Computed values

[HSE06 on r²SCAN geometries] non-crystalline InGaZnO4, Zn atom (bonded to 4 O; 3.45 Å from the defect) at interstitial H (charge -1; as a hydroxyl; nearest metals Ga at 2.6 Å, Zn at 2.6 Å, Zn at 2.7 Å, In at 3.0 Å and Ga at 3.2 Å) (remark: such values missed their lab check; a learned potential made the glass; it may ionize in a larger cell; metals trap two of the electrons, and in HSE06 such forms are almost never as stable as charge +1; includes a lasting rearrangement of the glass): C_Q(⁶⁷Zn) = 20.4 MHz